Calculated properties

- MoOCl2 adsorbed on the Mo (110) facet: optB88-vdW//rev-vdW-DF2 (remark: the same calculation in rev-vdW-DF2 missed its lab check; some starts fell apart, so it may be short-lived) chemisorption or physisorption energy (negative if bound) -5.03 eV, ΔE_form (ref. Mo(s), HCl(g), H2O(g), H2(g)) -4.26 eV
- a-InGaZnO4 cooled at a rate of 3 × 10¹² K/s, O atom (neighbours Ga at 1.83 Å (which has 4 O), In at 2.07 Å (5 O), Zn at 2.31 Å (5 O); 2.54 Å from the defect) at interstitial H (charge -1; as H on metal; nearest metals Zn at 1.6 Å, Zn at 1.8 Å, Ga at 2.8 Å, Ga at 3.0 Å and In at 3.1 Å): r2SCAN (remark: such values missed their lab check; a learned potential made the glass; usually not the lowest form at this charge) ¹⁷O quadrupole coupling C_Q (eQV_zz/h) -4.82 MHz, quadrupolar asymmetry parameter ηQ 0.86
- In-Ga-Zn oxide (amorphous, 3:1:2 metal atomic ratio), O atom (bonded to 1 In, 1 Ga and 1 Zn; 2.55 Å from the defect) at an O vacancy (charge +2; the missing O was bonded to 3 In and 1 Zn; nearest metals In at 2.4 Å, In at 2.4 Å, In at 2.4 Å, Zn at 2.9 Å and In at 3.2 Å): r2SCAN (remark: such values missed their lab check; a learned potential made the glass) ¹⁷O quadrupole coupling C_Q (eQV_zz/h) 5.27 MHz, quadrupolar asymmetry parameter ηQ 0.32
- aluminum antimonide, Si dopant on a Sb site, [defect] = 1×10²⁰ cm⁻³, q = -1, ignoring scattering from mobile carriers: PBEsol (partly with r²SCAN force constants) + T-matrix and Boltzmann transport (remark: the same calculation in r2SCAN missed its lab check on dopants that give free carriers; the defect's scattering is probably a little low) κL at 200 K 38.7 W m-1 K-1, κL at 400 K 20.2 W m-1 K-1, κL at 600 K 13.3 W m-1 K-1
- SiHCl3 + CH3 → SiCl3 + CH4 (abstraction, gas phase): transition-state theory with Eckart tunneling on ωB97M-V//ωB97X-D3(BJ) high-pressure-limit log₁₀(reaction efficiency per collision) at 100 °C -6.5, high-pressure-limit log₁₀(reaction efficiency per collision) at 200 °C -5.9, high-pressure-limit log₁₀(reaction efficiency per collision) at 300 °C -5.4, high-pressure-limit log₁₀(reaction efficiency per collision) at 400 °C -5.1
- gaseous SbCl3(PH3), name: trichloro(phosphine)antimony: binary-encounter-Bethe (BEB) theory on Hartree-Fock orbitals with an ωB97M-V threshold (remark: not checked against measurements) electron-impact ionization rate constant (Maxwellian EEDF, Te = 2 eV) 3.9e-16 m³/s, electron-impact ionization rate constant (Maxwellian EEDF, Te = 3 eV) 3.6e-15 m³/s, electron-impact ionization rate constant (Maxwellian EEDF, Te = 5 eV) 2.5e-14 m³/s, electron-impact ionization rate constant (Maxwellian EEDF, Te = 10 eV) 1.3e-13 m³/s
- the reaction Rh(MeCp)* + O* → Rh* + cyclo[C(CH3)(O)CHCHCHCH]* on Rh(111): rev-vdW-DF2 (remark: this method missed its lab check; the saddle is only one stage's, and another may be higher; a much lower path may exist; DFT didn't follow the whole path) activation energy relative to the separately adsorbed reactants 2.06 eV
- loss of O⁻ from RuOI on gas-phase electron attachment to leave neutral RuI: B2GP-PLYP-D3(BJ)//ωB97X-D3(BJ) (remark: not checked against measurements; a ground state's spin is unsure) 0 K thermochemical threshold energy 3.54 eV
- gas-phase ligand exchange SiH2Cl2 + SiH2Cl2 → SiHCl3 + SiH3Cl: ωB97X-D3(BJ) S(TS) − S(separated reactants) at 298 K and 1 bar on the singlet spin surface -161.4 J/(mol K), ZPE contribution to ΔH‡ relative to the separated reactants on the singlet surface 3.0 kJ mol⁻¹
- calcium- and vanadium-codoped wurtzite AlN, with 4.17% and 2.08% of cation sites occupied, respectively, cell and ions relaxed to zero stress, single Al45Ca2VN48 SQS cell: r2SCAN (remark: not checked against measurements) cell length a 3.138 Å, c lattice parameter 5.007 Å
- polar orthorhombic HfO2 whose cation sites are 6.25% Al and 3.12% Si, with 1.56% of the O sites vacant to compensate, cell relaxed to zero stress, single Hf29Al2SiO63 SQS, all units switched together via the tetragonal structure: PBEsol (remark: not checked against measurements; the tetragonal structure is distorted) energy barrier for polarization reversal 66.5 meV per formula unit, ΔE(reversed − initial), same dopant site occupancy 50.4 meV per formula unit, ½ΔP on switching, c-axis component 39.3 μC/cm²
- MoCl5 adsorbed on Si-terminated Mo5Si3(110): detailed balance with unit sticking on RPBE//rev-vdW-DF2 (remark: the same calculation in rev-vdW-DF2 missed its lab check on binding energies) log10 k_des(200 °C) in s⁻¹ -0.6, log10 k_des(300 °C) in s⁻¹ 2.8, log10 k_des(400 °C) in s⁻¹ 5.2
- Ti(NMe2)4 adsorbed on AlN(0001), with NH2 on three in four of the top Al atoms and NH3 on the rest, coverage 1.00 per nm², intact: ωB97M-V//r²SCAN+rVV10 (remark: not checked against measurements; the slab has an unscreened polarization field) E_slab+ads − E_slab − E_ads,free -0.80 eV
- Hf(NEtMe)4 adsorbed on α-quartz SiO2(0001) with 9.7 geminal silanols per nm², coverage 0.70 per nm², reacted: HfC12H33N4 (with H from the surface, on O), 1 C-H bond opened and 1 N-H bond formed: ωB97M-V//r²SCAN+rVV10 (remark: the same calculation in r2SCAN+rVV10 missed its lab check; other products may be lower) reactive adsorption energy relative to the gas-phase molecule (negative = exothermic) -2.13 eV
- In-Ga-Zn oxide (amorphous, 1:1:2 metal atomic ratio), O atom (bonded to 2 In and 1 Ga; 3.38 Å from the defect) at an O vacancy holding one H (charge +1; as H on metal; the missing O was bonded to 2 In and 2 Zn; nearest metals Zn at 1.9 Å, In at 2.1 Å, In at 2.5 Å, Zn at 3.0 Å and Ga at 3.4 Å): HSE06 on r²SCAN geometries (remark: such values missed their lab check; a learned potential made the glass) ¹⁷O quadrupole coupling C_Q (eQV_zz/h) 3.78 MHz
- aluminum arsenide, O interstitial defect, [defect] = 1×10²⁰ cm⁻³, q = -2, ignoring scattering from mobile carriers: r²SCAN + T-matrix and Boltzmann transport (remark: this method missed its lab check on dopants that give free carriers; the defect's scattering is probably a little low) κL at 200 K 46.0 W m-1 K-1, κL at 400 K 27.5 W m-1 K-1, κL at 600 K 20.4 W m-1 K-1
- conversion of surface-bound cyclo[C(CHCH)CHCHCHCHCH] to cyclo[C(CHC)CHCHCHCHCH] by O adatoms, with OH* as co-product, on Ru(10-15): r²SCAN+rVV10//rev-vdW-DF2 (remark: the same calculation in rev-vdW-DF2 missed its lab check) activation energy relative to the separately adsorbed reactants 1.29 eV
- nickel monoaluminide (Pm-3m, #221), randomly placed interstitial N atoms, c = 11.8/100 per lattice site, no phonons, direction-averaged: PBEsol + Kubo-Greenwood (remark: not checked against measurements) residual resistivity ρ0 158 uOhm cm, residual resistivity per unit defect concentration 13 μΩ cm per % of sites
- bare TiN(100) versus amorphous SiO2 with 4.1 OH per nm², initial uptake of dicarbonyl(methylcyclopentadienyl)(nitrosyl)molybdenum after the inhibitor butanethiol (100 Pa; a layer with a one-molecule gap in each cell wherever it stays), precursor at 10 Pa: transition-state theory on optB88-vdW//r²SCAN+rVV10 (no better than guessing on published processes) (remark: r2SCAN+rVV10 missed its lab check on sticking probabilities; first steps on ideal surfaces, not a film's selectivity; one patch of a glass that a learned potential made; the slab has a lower form; this approach missed its lab check on selectivity; uptake on TiN(100) is rough) log₁₀(r(TiN(100))/r(SiO2)), T = 250 °C -10.4
- p(2×2)-O/Ir(111) (0.25 ML, fcc hollow), adsorbed product of the step Ru(EtCp)2 → C14H17Ru* + H* (Ru(EtCp)2 dissociates at a C-H bond of an ethyl's CH3), at a coverage of 0.98/nm²: r²SCAN on r²SCAN+rVV10 geometries (remark: the product may have lower forms) work function (WF) of the surface with the adsorbed species 4.49 eV
- germanium, Na_i migration, path: the lowest for long-range travel, charge +1: r2SCAN (remark: this method missed its lab check) migration volume ΔVm = ∂Em/∂P 4.6 Å3, dE_m/dε for in-plane biaxial strain, (001) plane (ε > 0 in tension) -27 meV/%, lowest (signed) strain coefficient of the migration energy among orientations, under uniaxial tension along [110] -43 meV/%, upper limit over orientations of the slope of hopping barrier versus tensile strain, uniaxial loading along [110] 17 meV/%
- an isolated pair of neutral Ar and Sr atoms, lowest electronic state found, relative to the separate atoms: scalar-relativistic r²SCAN (remark: not checked against measurements) potential energy of interaction with the atoms 3.25 Å apart 0.173 eV, potential energy of interaction with the atoms 3.5 Å apart 0.115 eV, potential energy of interaction with the atoms 3.75 Å apart 0.074 eV, potential energy of interaction with the atoms 4 Å apart 0.046 eV
- dmbd adsorbed on Ru/Si-terminated CsCl-type RuSi(110), dmbd: 2,3-dimethylbutadiene: r²SCAN+rVV10//rev-vdW-DF2 (remark: the same calculation in rev-vdW-DF2 missed its lab check on binding energies) Gibbs free energy change on adsorption (harmonic) at 200 °C and 10 Pa -0.17 eV, Gibbs free energy change on adsorption (harmonic) at 300 °C and 10 Pa 0.12 eV, Gibbs free energy change on adsorption (harmonic) at 400 °C and 10 Pa 0.42 eV
- adsorbed tantalum cluster of 6 atoms on graphene, most stable horizontal arrangement: r²SCAN+rVV10 minimum Ta-Ta interatomic distance in the cluster 2.50 Å, min. distance to a surface carbon atom 2.24 Å, total Bader charge of the cluster 3.02 e, ms of the cluster (Hirshfeld, net) 1.8 μ_B, adhesion energy of the cluster to the support, without cluster relaxation energy (positive = attractive) 6.33 eV
- Be-doped InAs (F-43m, 6.25% of In sites substituted, 1.1×10²¹ cm⁻³), non-SOC calculation, ordered array of charge-neutral dopants, undoped r2SCAN+rVV10 cell parameters: LAK on r²SCAN geometries (remark: not checked against measurements) free-hole density normalized to the dopant density (p/N_dop) 1
- an isolated pair of neutral Rb and Tc atoms, lowest electronic state found, head-on collision, by centre-of-mass energy: scalar-relativistic PBE0 (remark: not checked against measurements) internuclear separation at closest approach for E = 1 eV 2.229 Å, internuclear separation at closest approach for E = 3 eV 1.952 Å, internuclear separation at closest approach for E = 10 eV 1.683 Å, internuclear separation at closest approach for E = 30 eV 1.434 Å, internuclear separation at closest approach for E = 100 eV 1.150 Å, internuclear separation at closest approach for E = 300 eV 0.905 Å
- the aqueous cleavage of the Sn-O bond of Sn(OH)2F-OSn(OH)3 (a cluster model of SnO2) by water, 3 further explicit waters, in pure water, hydrolysis: ωB97M-V/C-PCM//B3LYP-D4 (remark: this method missed its lab check; the change with temperature is unreliable; the metal has fewer neighbors than in many solids, so may react far more easily than its film; the metal may hold too few waters; ωB97M-V's barriers on metals are below measured ones; forms with a further bridge, which can be much lower, were left out) log10 of the per-bond transition state theory rate in s⁻¹ at 80 °C in pure H2O 7.0, log10 of the per-bond transition state theory rate in s⁻¹ at 160 °C in pure H2O 8.1
- H-covered AlN(0001), neutral Ga atom on Al's site, H on three top atoms in four, 1.00 nm² cell: rev-vdW-DF2//r²SCAN+rVV10 (remark: r2SCAN+rVV10 missed its lab check) segregation energy from the fifth atomic layer to the top atomic layer (a covered site) (negative if favourable) -0.63 eV, segregation energy from the fifth atomic layer to the top atomic layer (a threefold site) (negative if favourable) -0.3 eV, segregation energy from the fifth atomic layer to the third atomic layer (negative if favourable) 0.00 eV
- rutile TiO2 with 2 Al for Ti and 1 O vacancy in 16 formula units, lowest arrangement found, (101) film clamped to the lattice of IrO2, space group Cm, the ideal rutile cell's axes, single domain at 0 K and fixed strain: r²SCAN+rVV10 with PBEsol's Born charges and ε∞ (remark: this method missed its lab check; the rutile cell can't hold a distortion that may lower it; functionals give different space groups; for one orientation of the dopants; the cell is polar, so this may be a frozen ferroelectric's response; undoped rutile TiO2 comes out much too soft) cross-plane relative permittivity εr from the D–E chord between ±1 MV/cm 180, field-induced polarization perpendicular to the film at 1 MV/cm, for the stiffer field polarity 15.40 μC/cm², energy stored per unit volume at a through-thickness field of 1 MV/cm of the stiffer polarity 5.86 J/cm³
- the gas-phase reaction MoOCl4 + cyclo[CH2SiH2CH2SiH2] → MoO(CH2SiH2CH2SiH2Cl)Cl3, second reactant: a molecular model of a carbosilane ring of two Si; surface modeled: a low-k organosilicate: PW6B95-D3(BJ)//ωB97X-D3(BJ) (remark: not checked against measurements) 298 K reaction enthalpy -105.8 kJ mol⁻¹
- SrPd4B (Pnma, #62), r2SCAN-relaxed structure, b < a < c: LAK + Boltzmann transport with a constant mean free path (remark: not checked against measurements) three-axis average of the transverse orbital MR at a field-mean free path product of 100 T nm 3.4 %, three-axis average of the transverse orbital MR at a field-mean free path product of 1000 T nm 97 %, three-axis-averaged longitudinal orbital magnetoresistance at Bλ = 100 T·nm 1.9 %, three-axis-averaged longitudinal orbital magnetoresistance at Bλ = 1000 T·nm 40 %
- β-silicon nitride, Au interstitial defect, lowest-energy structure taken separately for each charge: HSE06 (remark: not checked against measurements) formation energy relative to the unstrained crystal at -1.5% hydrostatic volume strain, charge -1, Fermi energy at the valence band edge 123 meV, formation energy relative to the unstrained crystal at +1.5% hydrostatic volume strain, charge -1, Fermi energy at the valence band edge -121 meV, formation enthalpy change of the defect in charge state -1 with -2% equibiaxial strain in the (001) plane, Fermi energy at the valence-band edge 302 meV, formation enthalpy change of the defect in charge state -1 with +2% equibiaxial strain in the (001) plane, Fermi energy at the valence-band edge -275 meV, change in defect formation energy at -1% strain under uniaxial stress along [100], charge state -1, Fermi level at the VBM 30 meV, change in defect formation energy at +1% strain under uniaxial stress along [100], charge state -1, Fermi level at the VBM -55 meV